Simulation summary

r²SCAN+rVV10 run on an SnS-type monolayer of Pb2SeTe (Pb and Se above, Pb and Te below), in a form with the polar displacement turned along the zigzag axis, on the polar form's lattice (remark: not checked against measurements) finished: energy relative to the polar form = 5.43 meV per 4-atom cell
LDA run on single-layer SnS-type SiGeTe2 with upper Si/Te and lower Ge/Te atoms, high-symmetry nonpolar form, relaxed lattice (remark: not checked against measurements; the gap closes, so it's sensitive to the k-mesh) finished: energy relative to the polar form = 21.21 meV per 4-atom cell
LDA run on 1L-SiSe in the SnS-type phase, in a form that is relaxed from a start with the two planes slid opposite ways, and the metals close together between the chalcogens, on the polar form's lattice (remark: not checked against measurements; the gap closes away from the polar form, so it's sensitive to the k-mesh; the gap closes, so it's sensitive to the k-mesh) finished: energy relative to the polar form = -675.86 meV per 4-atom cell
r²SCAN+rVV10 run on an SnS-type monolayer of SiGeSeTe (Si and Se above, Ge and Te below), in a form with the polar displacement along the diagonal, on its own relaxed lattice (remark: not checked against measurements; the gap closes away from the polar form, so it's sensitive to the k-mesh) finished: energy relative to the polar form = 74.93 meV per 4-atom cell
r²SCAN+rVV10 run on an SnS-type monolayer of SnGeS2 (Ge and S above, Sn and S below), in a form with no polar shift, on its own relaxed lattice (remark: not checked against measurements) finished: energy relative to the polar form = 175.46 meV per 4-atom cell
PBEsol run on monolayer Si2SeTe in the SnS structure, Si and Se on top, Si and Te at the bottom, zigzag-polarized form, at the polar phase's lattice (remark: not checked against measurements; the gap closes away from the polar form, so it's sensitive to the k-mesh; the gap closes, so it's sensitive to the k-mesh) finished: energy relative to the polar form = 43.98 meV per 4-atom cell
LDA run on an SnS-type monolayer of SnS, at +1% biaxial strain, in a form that is relaxed from a start with the two planes slid opposite ways, and the metals close together between the chalcogens, on the polar form's lattice (remark: not checked against measurements) finished: energy relative to the polar form = 453.82 meV per 4-atom cell
PBEsol run on 1L-GeS in the SnS-type phase, in a form that is relaxed from a start with the two planes slid opposite ways, and the metals close together between the chalcogens, on the polar form's lattice (remark: not checked against measurements) finished: energy relative to the polar form = 81.35 meV per 4-atom cell